First-principles data

1. wolframite-type MnMoO4: r2SCAN+U+rVV10 magnetic moment per atom 0.00 μB per atom
2. GaMoN2 in P6_3mc, No. 186: r2SCAN magnetic moment per atom 0.00 μB per atom
3. Ag8BiGa7Te8S8 in P1: HSEsol magnetic moment per atom 0.00 μB per atom
4. Ra2Ga2O5 in Pbca, No. 61: r2SCAN magnetic moment per atom 0.00 μB per atom